DFT results

crystal, symmetry, system, theory, remark, result
orthorhombic CaSn, "Cmcm, orthorhombic", -, WC, -, computed energy band gap 0.00 eV
LaNbSe4, I41/a, -, HSE06@PBE, -, computed energy band gap 1.79 eV
rhombohedral Ca₂O₈P₂Sr, "R3̄m, rhombohedral", +2.4% uniaxial deformation along [0001], DFT-PBEsol, doubtful, directional harmonic mean hole mass ⟨1/mh*⟩⁻¹ 1.924 m₀
trigonal NbSSe₃Ta, "P3m1, trigonal", -1.5% (0001) biaxial strain, PBE+D3(BJ), -, V/N 19.8 Å3/atom